First-principles data

compound  symmetry  system  method  result
B2NP  Amm2  pressure: 1 GPa  HSE06@PBE  calculated smallest direct gap 1.808 eV
Heusler YCu2In  -  -  PW91  density of states within about 0.2 eV of the Fermi level 0.360 states/eV per atom; mean Fermi velocity 6.768 10⁵ m/s